Simulation summary

r2SCAN+rVV10 run on δ-Ni3Nb, (100) slab, 8.4 Å film finished: work function = 4.87 eV
RPBE run on bcc Cr, (110) slab, 10.1 Å film (remark: doubtful) finished: work function = 4.38 eV [experiment: Cr (Im-3m): work function 4.6 eV (average value)]
PBEsol run on AlNiRuTi in P4mm, (110) slab, 8.6 Å film finished: mean distance to the nearest neighbour = 2.492 Å, distance between the film's outermost nuclei = 6.603 Å, shortest distance between two atoms = 2.426 Å
PBEsol run on Se in P3121, neutral native Se interstitial, 27-atom cell finished: largest shift of a host atom = 1.146 Å
LDA run on W2SSe3 in P3m1, Te substituting for Se (site 2 of 3), 1 in 12 finished: calculated widest gap near the Fermi level = 0.691 eV, calculated gap between filled and empty levels = 0.691 eV
PBE+D3(BJ) run on ZnCa2N2 in I4/mmm, (100) slab, 8.9 Å film (remark: doubtful: it includes the strain energy of another functional's geometry) finished: surface energy = 1.71 J/m²
PET-OMat-S (machine-learned potential) run on In5P2AsSb2 in Cm finished: shear modulus (Hill average) = 24.71 GPa, Young's modulus (Hill average) = 62.80 GPa, Poisson's ratio (Hill average) = 0.271, Vickers hardness (empirical estimate) = 3.731 GPa, longitudinal speed of sound in a polycrystal = 3.912 km/s, transverse speed of sound in a polycrystal = 2.193 km/s
HSE06 run on Cs4PdPtC4 in P-3m1, Ag substituting for Pd, 1 in 4 finished: calculated widest gap near the Fermi level = 1.646 eV, calculated gap between filled and empty levels = 0.000 eV, largest spin moment on one atom = 0.038 μB
MACE-MPA-0 (machine-learned potential) run on Be2ZnCd3Te6 in P1, neutral Zn-on-Cd antisite (site 1 of 3), 36-atom cell, from the pure elements finished: formation energy = -0.05 eV
PET-OMAD-S (machine-learned potential) run on SiGeC2 in P-4m2, (100) slab, 4.7 Å film, hydrogen-capped finished: surface energy relative to the bulk and H2 molecules = -0.224 J/m²
PBE+D3(BJ) run on Ti4N4Cl3Br in Fmm2, two-dimensional crystal, 1 layer (remark: doubtful) finished: electron affinity = 5.91 eV
PBE run on CuSe in P63/mmc, (10-10) slab, 6.7 Å film finished: mean distance to the nearest neighbour = 2.521 Å, distance between the film's outermost nuclei = 5.467 Å, shortest distance between two atoms = 2.490 Å
MACE-MPA-0 (machine-learned potential) run on Hf3Ge2 in P4/mbm, neutral Hf vacancy (4-fold site), 30-atom cell, Ge-rich finished: formation energy = 1.43 eV
PET-MAD-S 1.6 (machine-learned potential) run on TiSiC2 in P3m1, (11-20) surface, 8.1 Å film finished: surface energy = 2.15 J/m²
PBEsol run on Co4NbTi in F-43m, substitutional Hf impurity at the Nb site, 1 in 4 finished: density of states within about 0.4 eV of the Fermi level = 1.426 states/eV per atom, spin polarisation near the Fermi level = -8.73 %
SevenNet-l3i5+D3(BJ) (machine-learned potential) run on Ga5AlP5As in P1 finished: volume = 20.9 Å³ per atom
SCAN run on GeSiO4 in Cc (remark: doubtful: it includes the strain energy of another functional's geometry) finished: formation energy = -2.39 eV per atom
PBEsol run on InGa2P3 in Imm2 finished: calculated smallest direct gap = 1.214 eV
r2SCAN run on TiHfSrBaO6 in Pmmm finished: mean distance from Hf to its 6 nearest neighbours = 2.063 Å
LDA run on wurtzite ZnSe, substitutional P impurity at the Se site, under +2% of biaxial strain in the (0001) plane, 1 in 18 finished: calculated widest gap near the Fermi level = 0.983 eV, calculated gap between filled and empty levels = 0.000 eV [experiment: undoped ZnSe (wurtzite, P63mc): band gap 2.8 eV (0 K, direct)]
PBEsol+D3(BJ) run on vulcanite (CuTe) finished: calculated band gap = 0.00 eV
PBE run on Cu3Ni2Co in Pmmm, (110) slab, 4.1 Å film finished: work function = 4.89 eV
r2SCAN+D3(BJ) run on MoWTa2S8 in P1 (remark: doubtful) finished: density of states within about 0.4 eV of the Fermi level = 0.373 states/eV per atom
HSE03 run on TiZrTe3Se, two-dimensional crystal (remark: doubtful: the k-points may have missed a band edge, or a crossing of bands) finished: ionization potential = 5.03 eV